First-principles data

Cs2K2CdP2 (R-3m) was studied in SevenNet-l3i5 (machine-learned potential), where its elastic constant C44 equals 6.13 GPa, its Poisson's ratio (Voigt–Reuss–Hill average) equals 0.316, its longitudinal wave speed cL in a polycrystal equals 2.686 km/s, its polycrystalline transverse sound velocity equals 1.392 km/s and its Debye temperature from elastic constants equals 133.3 K.

Within PET-MAD-S 1.6 (machine-learned potential), LaCu2P2 (I4/mmm, No. 139) is found to have an elastic constant C44 of 38.73 GPa, a Poisson's ratio (Voigt–Reuss–Hill average) of 0.288, a longitudinal wave speed cL in a polycrystal of 4.783 km/s, a polycrystalline transverse sound velocity of 2.611 km/s and a Debye temperature from elastic constants of 336.5 K.

Within MACE-MPA-0 (machine-learned potential), Fe5AlSi4 (P4/mmm, No. 123) is found to have an elastic constant C44 of 154.2 GPa, a Poisson's ratio (Voigt–Reuss–Hill average) of 0.285, a longitudinal wave speed cL in a polycrystal of 8.571 km/s, a polycrystalline transverse sound velocity of 4.703 km/s and a Debye temperature from elastic constants of 714.2 K.

Within PET-MAD-S 1.6 (machine-learned potential), CsGeSbBr6 (P312, No. 149) is found to have an elastic constant C44 of 6.93 GPa, a Poisson's ratio (Voigt–Reuss–Hill average) of 0.352, a longitudinal wave speed cL in a polycrystal of 2.509 km/s, a polycrystalline transverse sound velocity of 1.199 km/s and a Debye temperature from elastic constants of 116.0 K.

Within SevenNet-0 (machine-learned potential), MoNiCu (P-6m2, No. 187) is found to have an elastic constant C44 of 46.30 GPa, a Poisson's ratio (Voigt–Reuss–Hill average) of 0.368, a longitudinal wave speed cL in a polycrystal of 5.544 km/s, a polycrystalline transverse sound velocity of 2.536 km/s and a Debye temperature from elastic constants of 363.6 K.

Within MACE-MPA-0+D3(BJ) (machine-learned potential), MgCd2HgTe4 (I-4, No. 82) is found to have an elastic constant C44 of 17.85 GPa, a Poisson's ratio (Voigt–Reuss–Hill average) of 0.365, a longitudinal wave speed cL in a polycrystal of 3.079 km/s, a polycrystalline transverse sound velocity of 1.420 km/s and a Debye temperature from elastic constants of 146.0 K.

WCu4Al3 (P4/mmm, No. 123) was studied in PET-OMat-S (machine-learned potential) (remark: doubtful: it relaxed to a cell whose proportions differ from the given one's by over 8%), where its elastic constant C44 equals 77.42 GPa, its Poisson's ratio (Voigt–Reuss–Hill average) equals 0.348, its longitudinal wave speed cL in a polycrystal equals 4.978 km/s, its polycrystalline transverse sound velocity equals 2.401 km/s and its Debye temperature from elastic constants equals 338.9 K.

Within PET-OMat-S (machine-learned potential), Ti5RhPd4 (P4/mmm, No. 123) is found to have an elastic constant C44 of 66.34 GPa, a Poisson's ratio (Voigt–Reuss–Hill average) of 0.354, a longitudinal wave speed cL in a polycrystal of 5.128 km/s, a polycrystalline transverse sound velocity of 2.438 km/s and a Debye temperature from elastic constants of 327.2 K.

BSi2P (I-42d, No. 122) was studied in LDA, where its elastic constant C44 equals 117.4 GPa, its Poisson's ratio (Voigt–Reuss–Hill average) equals 0.189, its Vickers hardness (empirical model) equals 14.70 GPa, its longitudinal wave speed cL in a polycrystal equals 9.684 km/s, its polycrystalline transverse sound velocity equals 5.998 km/s and its Debye temperature from elastic constants equals 797.9 K.

CoAgCu4 (P4mm) was studied in EAM (force field), where its elastic constant C44 equals 58.10 GPa, its Poisson's ratio (Voigt–Reuss–Hill average) equals 0.363, its longitudinal wave speed cL in a polycrystal equals 4.253 km/s, its polycrystalline transverse sound velocity equals 1.971 km/s and its Debye temperature from elastic constants equals 282.0 K.

Y4PtIn3 (P4/mmm) was studied in PET-OMAD-S (machine-learned potential), where its elastic constant C44 equals 44.73 GPa, its Poisson's ratio (Voigt–Reuss–Hill average) equals 0.327, its longitudinal wave speed cL in a polycrystal equals 3.639 km/s, its polycrystalline transverse sound velocity equals 1.845 km/s and its Debye temperature from elastic constants equals 212.7 K.

W2MoSi5C8 (R3m) was studied in PET-OMAD-S (machine-learned potential), where its elastic constant C44 equals 60.29 GPa and its Poisson's ratio (Voigt–Reuss–Hill average) equals 0.318.

Within PET-OMat-S (machine-learned potential), Rh2NiInC (P4/mmm) is found to have an elastic constant C44 of 43.76 GPa, a Poisson's ratio (Voigt–Reuss–Hill average) of 0.368, a longitudinal wave speed cL in a polycrystal of 5.281 km/s, a polycrystalline transverse sound velocity of 2.410 km/s and a Debye temperature from elastic constants of 342.3 K.

LiCrSe2 (R-3m, No. 166) was studied in SevenNet-l3i5 (machine-learned potential), where its elastic constant C44 equals 17.98 GPa, its Poisson's ratio (Voigt–Reuss–Hill average) equals 0.288, its longitudinal wave speed cL in a polycrystal equals 3.977 km/s, its polycrystalline transverse sound velocity equals 2.170 km/s and its Debye temperature from elastic constants equals 271.2 K.

Within PET-OMat-S (machine-learned potential), Ru2CoCuAl4 (P4mm, No. 99) is found to have an elastic constant C44 of 102.8 GPa, a Poisson's ratio (Voigt–Reuss–Hill average) of 0.269, a longitudinal wave speed cL in a polycrystal of 6.363 km/s, a polycrystalline transverse sound velocity of 3.578 km/s and a Debye temperature from elastic constants of 503.1 K.

Within MACE-MPA-0 (machine-learned potential), Bi2AsSe (R-3m, No. 166) (remark: doubtful: it relaxed to a cell whose proportions differ from the given one's by over 8%) is found to have an elastic constant C44 of 38.12 GPa, a Poisson's ratio (Voigt–Reuss–Hill average) of 0.359, a longitudinal wave speed cL in a polycrystal of 3.115 km/s, a polycrystalline transverse sound velocity of 1.461 km/s and a Debye temperature from elastic constants of 160.9 K.

Within EAM (force field), ZrCoPt2 (I4/mmm, No. 139) is found to have an elastic constant C44 of 47.37 GPa, a Poisson's ratio (Voigt–Reuss–Hill average) of 0.407, a longitudinal wave speed cL in a polycrystal of 3.998 km/s, a polycrystalline transverse sound velocity of 1.585 km/s and a Debye temperature from elastic constants of 213.3 K.

Sr4As2Te (Fd-3m, No. 227) was studied in PBEsol, where its elastic constant C44 equals 10.21 GPa and its Poisson's ratio (Voigt–Reuss–Hill average) equals 0.416.

FeRh4ZnIn2 (P4/mmm) was studied in MACE-MPA-0 (machine-learned potential), where its elastic constant C44 equals 88.09 GPa and its Poisson's ratio (Voigt–Reuss–Hill average) equals 0.344.

Within PBEsol, Mg3Rh2NiIn3 (P-62m, No. 189) is found to have an elastic constant C44 of 42.68 GPa, a Poisson's ratio (Voigt–Reuss–Hill average) of 0.329, a longitudinal wave speed cL in a polycrystal of 4.512 km/s, a polycrystalline transverse sound velocity of 2.276 km/s and a Debye temperature from elastic constants of 294.6 K.

Within PBEsol, LiAgAl2Se4 (I-4, No. 82) is found to have an elastic constant C44 of 24.80 GPa, a Poisson's ratio (Voigt–Reuss–Hill average) of 0.337, a longitudinal wave speed cL in a polycrystal of 4.118 km/s, a polycrystalline transverse sound velocity of 2.040 km/s and a Debye temperature from elastic constants of 238.1 K.

Within PET-MAD-S 1.6 (machine-learned potential), Ta3WRu2 (P4/mmm, No. 123) is found to have an elastic constant C44 of 92.24 GPa, a Poisson's ratio (Voigt–Reuss–Hill average) of 0.303, a longitudinal wave speed cL in a polycrystal of 4.406 km/s, a polycrystalline transverse sound velocity of 2.344 km/s and a Debye temperature from elastic constants of 308.5 K.

YSc4Pd5 (P4/mmm, No. 123) was studied in PET-OMAD-S (machine-learned potential), where its elastic constant C44 equals 40.86 GPa, its Poisson's ratio (Voigt–Reuss–Hill average) equals 0.352, its longitudinal wave speed cL in a polycrystal equals 4.584 km/s, its polycrystalline transverse sound velocity equals 2.190 km/s and its Debye temperature from elastic constants equals 279.6 K.

Cd2SnSiAs4 (I-4, No. 82) was studied in PET-OMat-S (machine-learned potential), where its elastic constant C44 equals 34.04 GPa, its Poisson's ratio (Voigt–Reuss–Hill average) equals 0.288, its longitudinal wave speed cL in a polycrystal equals 4.045 km/s, its polycrystalline transverse sound velocity equals 2.208 km/s and its Debye temperature from elastic constants equals 243.9 K.

Y3PdAg2 (P4/mmm, No. 123) was studied in PET-MAD-S 1.6 (machine-learned potential), where its elastic constant C44 equals 28.97 GPa, its Poisson's ratio (Voigt–Reuss–Hill average) equals 0.326, its longitudinal wave speed cL in a polycrystal equals 3.886 km/s, its polycrystalline transverse sound velocity equals 1.974 km/s and its Debye temperature from elastic constants equals 231.2 K.

Fe3Co4 (I4/mmm, No. 139) was studied in MACE-MPA-0 (machine-learned potential), where its elastic constant C44 equals 139.4 GPa, its Poisson's ratio (Voigt–Reuss–Hill average) equals 0.296, its longitudinal wave speed cL in a polycrystal equals 6.384 km/s, its polycrystalline transverse sound velocity equals 3.437 km/s and its Debye temperature from elastic constants equals 504.8 K.

γ-molybdenum monocarbide (P-6m2, No. 187) was studied in SevenNet-l3i5 (machine-learned potential), where its elastic constant C44 equals 144.1 GPa, its Poisson's ratio (Voigt–Reuss–Hill average) equals 0.316, its longitudinal wave speed cL in a polycrystal equals 8.193 km/s, its polycrystalline transverse sound velocity equals 4.253 km/s and its Debye temperature from elastic constants equals 647.4 K. Measurements on MoC (hexagonal) find a Poisson's ratio of 0.204. Measurements on MoC (phase not stated) find a Debye temperature of 620 K.

Within PET-OMat-S (machine-learned potential), CaSiN2 (I-42d) is found to have an elastic constant C44 of 104.1 GPa, a Poisson's ratio (Voigt–Reuss–Hill average) of 0.285, a longitudinal wave speed cL in a polycrystal of 8.304 km/s, a polycrystalline transverse sound velocity of 4.550 km/s and a Debye temperature from elastic constants of 654.0 K.

Within MACE-MPA-0 (machine-learned potential), CsRb2K2LiBi2 (R-3m, No. 166) is found to have an elastic constant C44 of 2.97 GPa, a largest normal-mode wavenumber at the simulation cell's Brillouin-zone center of 413.5 1/cm, a ΔH_mix relative to Rb3K2LiBi2 (R-3m) and Cs3K2LiBi2 (R-3m) of -3.488 meV/atom and a Poisson's ratio (Voigt–Reuss–Hill average) of 0.314.

Ti4Nb3 (I4/mmm) was studied in MACE-MPA-0 (machine-learned potential) (remark: doubtful: it relaxed to a cell whose proportions differ from the given one's by over 8%), where its elastic constant C44 equals 20.62 GPa, its Poisson's ratio (Voigt–Reuss–Hill average) equals 0.401, its longitudinal wave speed cL in a polycrystal equals 4.448 km/s, its polycrystalline transverse sound velocity equals 1.811 km/s and its Debye temperature from elastic constants equals 234.4 K.

Within PET-OMat-S+D3(BJ) (machine-learned potential), Cs2AgAuCl2Br4 (I4/mmm, No. 139) is found to have an elastic constant C44 of 2.78 GPa, a Poisson's ratio (Voigt–Reuss–Hill average) of 0.345, a longitudinal wave speed cL in a polycrystal of 2.199 km/s, a polycrystalline transverse sound velocity of 1.070 km/s and a Debye temperature from elastic constants of 112.1 K.

Within PBEsol, CaLaAuZn (F-43m, No. 216) is found to have an elastic constant C44 of 28.25 GPa, a Poisson's ratio (Voigt–Reuss–Hill average) of 0.314, a longitudinal wave speed cL in a polycrystal of 3.484 km/s, a polycrystalline transverse sound velocity of 1.813 km/s and a Debye temperature from elastic constants of 208.5 K.